We ran DFT (LDA) on ordered Mg0.5Cd0.5As2 in F222 and found that its ΔH_mix relative to CdAs2 (I4122) and MgAs2 (I4122) is 0.017 meV/atom.
When ordered Mg0.25Cd0.75As2 in C222 is calculated with DFT-HSE06 (remark: doubtful: it includes the strain energy of another functional's geometry), the ΔH_mix relative to CdAs2 (I4122) and MgAs2 (I4122) is -0.128 meV/atom.